Computed values

Q: What does PBE+D3(BJ) give for AlB7As8 (space group P-6m2)?
A: The crystallographic density Dx is 3.832 g/cc, the mean nearest-neighbour distance is 2.014 angstrom, the cell parameter a is 3.488 angstrom, the lattice parameter c is 28.87 angstrom and the ⟨dNN⟩ (As site, 3-fold coordination) is 2.014 angstrom.

Q: What does DFT (PBE) give for K3IBr2 (space group P-3m1)?
A: The crystallographic density Dx is 2.766 g/cc, the mean nearest-neighbour distance is 3.407 angstrom, the cell parameter a is 4.849 angstrom, the lattice parameter c is 11.91 angstrom and the ⟨dNN⟩ (K site, 6-fold coordination) is 3.433 angstrom.

Q: What does DFT (PBEsol) give for Ir3NiSi4 (space group Pm)?
A: The crystallographic density Dx is 11.34 g/cc, the mean nearest-neighbour distance is 2.378 angstrom, the cell parameter a is 5.380 angstrom, the lattice constant b is 3.358 angstrom, the lattice parameter c is 6.060 angstrom and the lattice angle β of the conventional cell is 90.16 deg.

Task: estimate the r2SCAN meta-GGA result for Nb3AsP2 (space group Cc).
Answer: crystallographic density Dx 6.983 g/cc, mean nearest-neighbour distance 2.538 angstrom, cell parameter a 4.777 angstrom, lattice constant b 14.32 angstrom, lattice parameter c 6.251 angstrom and lattice angle β of the conventional cell 112.4 deg